Simulation summary

1. Al3N2P (P3m1): r2SCAN empirically estimated Vickers hardness 11.18 GPa, longitudinal wave velocity of the polycrystalline aggregate 9.010 km s⁻¹, transverse acoustic velocity vT in polycrystalline form 5.037 km s⁻¹, Debye temperature from elastic constants 705.1 K